tetragonal GaIn6Ca (P4/mmm), neutral gallium vacancy (V_Ga), 32-site supercell / r2SCAN / density of states N(E) averaged over approximately EF ± 0.4 eV 0.448 states/eV per atom
hexagonal InAu2Sr (P63/mmc), neutral gold vacancy (V_Au), 32-site supercell / PBEsol / density of states N(E) averaged over approximately EF ± 0.4 eV 0.483 states/eV per atom
trigonal Zn2CdBe3Te6 (P3m1), substitutional bromine impurity at the tellurium site (Br_Te) (site 2 of 6), 1 out of 24 / PBEsol / ΔE_sub 0.8 eV
tetragonal AlRu2Sc3 (110) (P4/mmm), 4.6-Å-thick slab / r²SCAN+SOC / E_surf 1.8 J/m^2
triclinic Ni2Ti13 (110) (P-1), 8.3-Å-thick slab / PBEsol / density of states N(E) averaged over approximately EF ± 0.2 eV 1.367 states/eV per atom
tetragonal Ni9Ge2As (P4/mmm), neutral arsenic vacancy (V_As), vs. pure elements, 48 atoms/cell / PBEsol / formation energy E_f 2.4 eV
Mg5ZrTa3 (Imm2) / PBEsol / cell volume per atom 20 Å³/atom
monoclinic Ti7ZrC4 (Pm), neutral carbon vacancy (V_C) (site 2 of 3), 36-site supercell / PBEsol / density of states N(E) averaged over approximately EF ± 0.4 eV 0.712 states/eV per atom
enargite-type Cu3PS4, substitutional iron impurity at the phosphorus site (Fe_P), 1 out of 4 / r2SCAN / ΔE_sub 0.0 eV
monoclinic V2Si2O7 (C2/m), substitutional gallium impurity at the silicon site (Ga_Si), 1 out of 6 / r²SCAN+D3(BJ) / total magnetic moment per cell 11 μ_B / largest local magnetic moment (spin contribution) 1.551 μ_B
rhombohedral IrLi8O6 (R-3), substitutional phosphorus impurity at the oxygen site (P_O), x_P = 8.33% / PBEsol / c-axis length 15.49 Å / mean dopant-site bond length (CN = 7) 2.433 Å / change in cell volume per atom 7.975 %
tetragonal Al3RhRu3Ti (P4mm) / SevenNet-0 (machine-learned potential) / compression modulus 207 GPa
orthorhombic Pd2B (Pnnm) / optB88-vdW / density of states N(E) averaged over approximately EF ± 0.2 eV 0.279 states/eV per atom
tetragonal CeC2 (I4/mmm), (110) surface, 15.7 Å film / MS1 (remark: doubtful: it includes the strain energy of another functional's geometry) / E_surf 0.7 J/m^2
orthorhombic GaAu (Pnma), substitutional nickel impurity at the gold site (Ni_Au), 1 out of 16 / r2SCAN / ΔE_sub -0.1 eV
rhombohedral BiY6O12 (R-3), substitutional sulfur impurity at the oxygen site (S_O) (3-fold site), x_S = 4.17% / r2SCAN / a-axis length 9.974 Å / c-axis length 9.567 Å / mean dopant-site bond length (CN = 3) 2.315 Å / change in cell volume per atom 3.327 %
orthorhombic SnZnSiO5 (Amm2), neutral zinc-on-tin antisite defect (Zn_Sn), vs. pure elements, 48 atoms/cell / TM (remark: doubtful: it includes the strain energy of another functional's geometry) / formation energy E_f 2.8 eV
tetragonal InPt2Sc3 (101) (P4/mmm), 6.3-Å-thick slab / HSE06 / calculated E_gap 0.0 eV
γ-Nb4N3, substitutional cobalt impurity at the niobium site (Co_Nb) (5-fold site), 1 out of 20 / r2SCAN / a-axis length 4.385 Å / c-axis length 8.603 Å / mean dopant-site bond length (CN = 5) 2.276 Å / change in cell volume per atom -0.644 %
orthorhombic VMoNb2S8 (Pmm2), neutral sulfur vacancy (Vac_S) (next to 1 Mo and 2 Nb), 24-site supercell / r²SCAN+D3(BJ) / average outward relaxation of the first-neighbor shell around the defect 0.033 Å / greatest distance moved by any host atom 0.110 Å
triclinic Be4SiGe3P2Sb2As4 (P1) / r2SCAN / ΔEf -0.2 eV per atom
monoclinic Ge2Sb4STe7 (Pm) / HSE06 / calculated largest energy gap near the Fermi level 0.510 eV / calculated E_gap (HOMO-LUMO) 0.510 eV
Ta2Nb2Cr3 (P3m1) / r2SCAN / ρ_calc 10.85 g/cm³ / ⟨dNN⟩ 2.588 Å / a-axis length 4.878 Å / c-axis length 5.225 Å / mean Ta–neighbor distance (14 nearest neighbors) 2.934 Å / mean Nb–neighbor distance (14 nearest neighbors) 2.937 Å
Cs2MgCl4 (I4/mmm), (100) surface, 10.1 Å film / HSE06 / ionisation energy 6.5 eV